DFT results

When [Fe(C$_{2}$O$_{4}$)$_{2}$(H$_{2}$O)$_{2}$]²⁻ dissolved in water (octahedral, quintet, ligand bound by 4 carboxyl O; ligand, in any protonation state: oxalate) is calculated with B3LYP-D4/C-PCM with no outer waters, the min. Fe–O bond length (ligand carboxyl O) is 2.089 Å, the maximum Fe–O(carboxyl) bond distance is 2.159 Å and the distance between iron and the coordinated water oxygen is 2.209 Å.